Within PET-MAD, on structures that it relaxed and DFT didn't, the (210) face of CoB (cobalt boride) [Pnma, #62] (remark: on (210), with the saddle 0.42 eV below the gas) is found to have a H2 dissociation barrier starting from the gas-phase molecule, with energies and relaxed structures from a machine-learned interatomic potential of 0.00 eV.